CF5NS2 (space group P-1) (at 1 GPa) was studied in HSE06+D3(BJ), where its lowest optical phonon frequency at Γ (imaginary shown as negative) equals 36.97 cm-1.
Al3GaN3P (space group Cm) was studied in DFT-HSE06, where its average volume per atom equals 12.8 Å³/atom.